- Li4P2O8·4H2O (P21/c, No. 14): DFT (r2SCAN) electron density of states mass 5.8 m_e, effective density of conduction states at 300 K 3.5e+20 per cm³, distance to the next conduction band 0.00 eV, hole mass 30 m_e, hole density of states mass 20 m_e, effective density of valence states at 300 K 2.3e+21 per cm³